DFT results

When O-site S next to Si-site As (S_O–As_Si) in alpha-quartz SiO2 (space group P3_221) is calculated with HSE06 (remark: S_O(+2) may not be converged; the host may rearrange around S_O(+2)), the binding energy (positive if they attract) (Fermi level at the valence band's top) is -0.60 eV. When an O interstitial next to a H interstitial (O_i–H_i) in 4H-SiC is calculated with HSE06, the binding energy (positive if they attract) (H_i(+1) + O_i(0) → H_i–O_i(+1)) is 1.97 eV and the binding energy (positive if they attract) (H_i(-1) + O_i(0) → H_i–O_i(-1)) is 0.68 eV. When Hf-site Y next to Hf-site Mg (Y_Hf–Mg_Hf) in baddeleyite-type HfO2 is calculated with HSE06 (remark: the host may rearrange around Mg_Hf(+1)), the binding energy (positive if they attract) (Mg_Hf(+1) + Y_Hf(-1) → Mg_Hf–Y_Hf(0)) is 0.68 eV. We ran HSE06 on Zr-site Ta next to O-site N (Ta_Zr–N_O) in baddeleyite (ZrO2) (remark: N_O–Ta_Zr(+8) may not be converged) and found that its binding energy (positive if they attract) (Fermi level at the host's own trapped hole's level) is -0.92 eV.